Simulation summary

At the r²SCAN level, cubic Ni$_{3}$CoS$_{4}$ (P-43m) shows a mean imaginary part of the interband dielectric function from 800 to 2500 nm of 24.
According to r2SCAN+rVV10, La4SiAsTe2 (P2/m) has a N_5d(E$_{F}$) of La in states/(eV·La atom) of 0.46, a N_4f(E$_{F}$) of La in states/(eV·La atom) of 0.057, a N_3p(E$_{F}$) of Si in states/(eV·Si atom) of 0.11, a N_4s(E$_{F}$) of As in states/(eV·As atom) of 0.001, a N_4p(E$_{F}$) of As in states/(eV·As atom) of 0.048 and a N_5s(E$_{F}$) of Te in states/(eV·Te atom) of 0.001.
According to r²SCAN, tetragonal Zr$_{5}$Ga$_{2}$Sb (I4/mcm) has a 4d orbital population per Zr atom (occupied states) of 3.1, a mean energy of the filled zirconium 4d states measured from the Fermi level of -1.38 eV, a 4s orbital population per Ga atom (occupied states) of 1.1, a mean energy of the filled gallium 4s states measured from the Fermi level of -6.40 eV, a 4p orbital population per Ga atom (occupied states) of 2.4 and a mean energy of the filled gallium 4p states measured from the Fermi level of -1.98 eV.
At the r²SCAN level, monoclinic La$_{2}$PdAg (P2$_{1}$/m) shows a 5d orbital population per La atom (occupied states) of 2.1, a mean energy of the filled lanthanum 5d states measured from the Fermi level of -1.84 eV, a 4f orbital population per La atom (occupied states) of 0.1, a mean energy of the filled lanthanum 4f states measured from the Fermi level of -1.94 eV, a 4d orbital population per Pd atom (occupied states) of 9.2 and a mean energy of the filled palladium 4d states measured from the Fermi level of -3.42 eV.
According to r²SCAN, monoclinic ordered Cd$_{0.5}$Zn$_{0.5}$S (Cm) has a ⟨q$_{Bader}$⟩(Cd) of 0.93 e, a ⟨q$_{Bader}$⟩(Zn) of 0.97 e and a ⟨q$_{Bader}$⟩(S) of -0.95 e.
At the r²SCAN level, tetragonal FePd$_{2}$Ag (P4/mmm) shows an average volume of iron atoms by Bader partitioning of 10.4 Å3, an average volume of palladium atoms by Bader partitioning of 16.8 Å3 and an average volume of silver atoms by Bader partitioning of 16.2 Å3.
According to r²SCAN, orthorhombic Zr$_{4}$C$_{2}$P (Cmcm) has a L* (CIELAB colour) of 70, a color coordinate a* of 2, a yellowness (b*) of 0.00 and a CIE 1976 a,b chroma of 2.
At the r²SCAN level, orthorhombic CaIrInSn (Amm2) shows a ρλ figure of merit along the worst transport axis of 27.2 ×10⁻¹⁶ Ω m².
At the r²SCAN level, tetragonal NiRh$_{9}$Ir$_{2}$ (P4/mmm) shows a minimum nickel–rhodium bond distance d$_{min}$ of 2.65 Å, a shortest Rh–Rh distance of 2.65 Å and a minimum rhodium–iridium bond distance d$_{min}$ of 2.67 Å.
At the r²SCAN level, PdPt2Ge4 (C2/m) shows an average volume of palladium atoms by Bader partitioning of 17.6 Å3, an average volume of platinum atoms by Bader partitioning of 20.2 Å3 and an average volume of germanium atoms by Bader partitioning of 15.8 Å3.
At the r²SCAN level, TiP2 (P4/nmm) shows a g(E$_{F}$) of 0.40 per eV per atom.
At the r²SCAN level, tetragonal Mg$_{5}$Pd$_{4}$Sn (P4/mmm) shows a free-carrier plasma energy without interband screening of 6.43 eV, a lowest unscreened intraband plasma energy over electric-field directions of 5.69 eV, a lowest volume plasmon energy E$_{p}$ of 8.38 eV, a plasmonic figure of merit −ε′/ε″ at 633 nm of 1.4, a total solar absorptance of an opaque surface of 22 % and a visible light transmission (VLT) through a 10 nm film of 33 %.
According to r2SCAN+U, CaCuMg6O8 (P4/mmm) has an average volume of calcium atoms by Bader partitioning of 9.5 Å3, an average volume of copper atoms by Bader partitioning of 9.2 Å3, an average volume of magnesium atoms by Bader partitioning of 4.7 Å3 and an average volume of oxygen atoms by Bader partitioning of 14.1 Å3.
At the r²SCAN level, monoclinic Sr$_{3}$Ni$_{2}$Zn$_{4}$ (C2/m) shows an Im ε$_{inter}$ at ħω = 0.5 eV of 81, an Im ε$_{inter}$ at ħω = 0.75 eV of 46, an Im ε$_{inter}$ at ħω = 1 eV of 30, an Im ε$_{inter}$ at ħω = 1.25 eV of 22, an Im ε$_{inter}$ at ħω = 1.5 eV of 17 and an Im ε$_{inter}$ at ħω = 2 eV of 13.
At the r²SCAN level, monoclinic CaAg$_{3}$O(PO$_{4}$)$_{3}$ (P2$_{1}$/m) shows a 4d orbital population per Ag atom (occupied states) of 9.1, a mean energy of the filled silver 4d states measured from the Fermi level of -3.91 eV, a 3p orbital population per P atom (occupied states) of 1.0, a mean energy of the filled phosphorus 3p states measured from the Fermi level of -5.26 eV, a 2p orbital population per O atom (occupied states) of 5.0 and a mean energy of the filled oxygen 2p states measured from the Fermi level of -3.29 eV.
At the r²SCAN level, orthorhombic La$_{2}$Cu$_{3}$Ge$_{5}$ (Ibam) shows a ρλ figure of merit along the worst transport axis of 36.3 ×10⁻¹⁶ Ω m².